According to r2SCAN, tetragonal PaGeTe (I4/mmm) has a formation energy from the elements of -0.8 eV/atom. According to r2SCAN, monoclinic K₂Zn₂O₃ (P2₁/c) has a formation energy from the elements of -1.5 eV/atom.